clean Cu₂O(111) slab, surface Cu atom (bonded to H and O; 0.8 Å below the adsorbate-free surface's top heavy atom) beside reacted SiH3(NiPr2) (split into C6H16NSi (on Cu and O) and H (on Cu)), coverage 0.81 per nm² by PBEsol ΔSCF on r2SCAN+rVV10 geometries (remark: its lab check passed, but had no case like this; another termination may be more stable; the surface is metastable, as it has a lower form; includes a rearrangement of the slab; other products may be lower; less sure for a transition metal in a compound) -> Cu 2p3/2 CLS relative to the substrate component 0.49 eV